| formula | symmetry | system | functional | volume [Å3/atom] |
|---|---|---|---|---|
| In3Al3P2As4 | Cm | -0.8% biaxial strain in the (010) plane | PET-OMat-S (machine-learned potential) | 25.1 |
| tetragonal KO<sub>2</sub>STa | P4mm, no. 99 | - | GGA-PBEsol | 18.0 |